DFT results

We ran WC on rock-salt cadmium selenide (+3.6% shear deformation between [110] and [001]) and found that its density of states within about 0.2 eV of the Fermi level is 0.299 states/eV per atom, its mean Fermi velocity is 4.246 10⁵ m/s, its energy relative to the unstrained cell is 2.396 meV/atom and its shear stress is 0.954 GPa.